1. zinc blende ZnS doped with 50% Cd on the cation sites, zero pressure, one Zn24Cd24S48 SQS: r²SCAN+rVV10 (remark: not checked against measurements) a lattice parameter 5.604 Å
2. a 5-atom Mo cluster on bare monoclinic ZrO2(-111), lowest form found, unreacted with the surface: DFT-PBEsol (remark: the same calculation in r2SCAN+rVV10 missed its lab check) energy per atom relative to the bulk metal 2.41 eV, binding energy per atom relative to free atoms (positive = bound) 4.71 eV, energy to split into supported clusters of 3 and 2 atoms 3.21 eV
3. decomposition of surface-bound Ir(cyclo-CCH2CH2CHCHCH2CH2CH) to adsorbed Ir and adsorbed cyclo-CCH2CH2CHCHCH2CH2CH on iridium (100): r²SCAN+rVV10//rev-vdW-DF2 (remark: the same calculation in rev-vdW-DF2 missed its lab check; a much lower path may exist; an earlier saddle may be higher; further bonds break past the saddle) E_a from the adsorbed reactant 1.11 eV
4. bare Ru(0001) surface, band of the antisymmetric C-H stretch of CH3 bonded to Si (2 modes per cell) at the reacting site after the step SiHMe3 → SiMe3* + H*, lateral cell size 1.0 nm²: r²SCAN+rVV10 (remark: not checked against measurements; the product may have lower forms) integrated IR absorption intensity per cell, polarised along the surface normal 2.9 km/mol
5. the reaction SiH2I2* → SiH2I* + I* on Co/Si-terminated CoSi(100) precovered with 2.6 acac per nm², 1.56 nm² cell, acac: acetylacetonate: r²SCAN+rVV10//rev-vdW-DF2 (remark: the same calculation in rev-vdW-DF2 missed its lab check on clean surfaces' barriers; it may split as it lands; the slab's lower magnetic state isn't used) E_a from the adsorbed reactant 0.30 eV
6. rock-salt GaN co-doped with 25 at.% Zn and 25 at.% Sn (cation basis), zero pressure, one Ga24Zn12Sn12N48 SQS: HSE06 on r²SCAN+rVV10 geometries (remark: the same calculation in r2SCAN+rVV10 missed its lab check) relative energy (wurtzite phase = 0) 650.6 meV per formula unit
7. gaseous MoCp(CO)2, name: dicarbonyl(cyclopentadienyl)molybdenum: ωB97M-V//ωB97X-D3(BJ) AEA 1.45 eV
8. wet-etch step in which HF in water breaks the Sn-O bond of the SnO2 cluster model Sn(OH)3-OSn(OH)3, with 6 more explicit water molecules and 1 mol dm⁻³ etchant, entering group attaches to the metal first, not the most favourable route found: ωB97M-V/C-PCM//B3LYP-D4 (remark: this method missed its lab check; the metal has fewer neighbors than in many solids, so may react far more easily than its film; the metal may hold too few waters; ωB97M-V's barriers on metals are below measured ones; forms with a further bridge, which can be much lower, were left out) maximum Gibbs energy rise from the reactants or any minimum to a later transition state at 25 °C 58.6 kJ/mol
9. 5-atom Mn cluster on the bare GaN(10-10) surface, putative global minimum, unreacted with the surface: r²SCAN+rVV10 (remark: this method missed its lab check; the intact adatom is only metastable) binding energy per atom relative to isolated adatoms (positive = bound) 0.41 eV, dissociation energy for loss of one atom as an isolated adatom 1.05 eV
10. gaseous MoH2F4, name: tetrafluorodihydridomolybdenum: binary-encounter-Bethe (BEB) theory on G0W0 levels//ωB97X-D3(BJ) (remark: not checked against measurements) Maxwellian-averaged ionization rate coefficient at an electron temperature of 2 eV 4.4e-17 m³/s, Maxwellian-averaged ionization rate coefficient at an electron temperature of 3 eV 6.2e-16 m³/s, Maxwellian-averaged ionization rate coefficient at an electron temperature of 5 eV 6.3e-15 m³/s, Maxwellian-averaged ionization rate coefficient at an electron temperature of 10 eV 4.6e-14 m³/s
11. zinc-blende CdTe, Rh replacing Cd (Rh(Cd)): DFT-HSE06 (remark: spin-orbit coupling matters here, and is left out; less sure for a partly filled d or f shell; a charge may not be stable) E(1+/0) - E_VBM 0.03 eV, E_CBM - E(1+/0) 1.54 eV
12. bare hexagonal La2O3(0001), band of the rock of CH3 bonded to N (mixed with the N-C stretch of CH3 bonded to N; the highest in wavenumber of 4 such; one mode per cell) at the reacting site after the step SiMe3(NMe2) → SiMe3* + NMe2*, 1.2 nm² cell: r²SCAN+rVV10 (remark: such values missed their lab check in r2SCAN+rVV10; the product may have lower forms) harmonic frequency ω 1191 1/cm
13. amorphous SiO2 with 4.1 OH groups/nm², Br atom (in Br2Sn; bonded to Sn; one of 2 alike) of the adsorbed product of the step O-H* + O-SnBr3* → (O)2SnBr2* + HBr (earlier: SnBr4 binds at O-H and loses Br as HBr), coverage = 0.69/nm2: HSE06 ΔSCF on r²SCAN+rVV10 geometries (remark: its lab check passed, but had no case like this; one small patch, and a learned potential made the glass; the surface is metastable, as it has a lower form; the product may have lower forms) Br 3d5/2 BE (vs. E_vac of the adsorbate-free surface, one-point calibration to experiment) 76.30 eV
14. substitutional Ag at a site 2.2 Å below the Ti(0001) surface: r²SCAN+rVV10 on rescaled rev-vdW-DF2 geometries (remark: the same calculation in rev-vdW-DF2 missed its lab check on pure metals; magnetic, but relaxed without spin) E_sub (Ag replacing Ti, solid Ag and Ti as references) 0.61 eV, E_segr from a like site at 4.5 Å depth to this site (negative if exothermic) 0.34 eV
15. a-In-Zn-O (cation ratio In:Zn = 1:2), Zn atom (bonded to 4 O; to 5 O without the defect; 2.21 Å from the defect) at an O vacancy (charge +2; the missing O was bonded to 1 In and 3 Zn; nearest metals Zn at 1.6 Å, Zn at 2.2 Å, Zn at 2.2 Å, In at 3.2 Å and In at 3.3 Å): HSE06 on r²SCAN geometries (remark: such values missed their lab check; a learned potential made the glass; includes a lasting rearrangement of the glass) zinc-67 quadrupolar coupling C_Q 16.6 MHz
16. vanadium on W's site in free-standing monolayer WSi2N4: r²SCAN+rVV10 with spin–orbit coupling (remark: such values missed their lab check) E(0/1-) - E_VBM 0.52 eV, E_CBM - E(0/1-) 1.70 eV, (0/-1) transition level referenced to vacuum -4.69 eV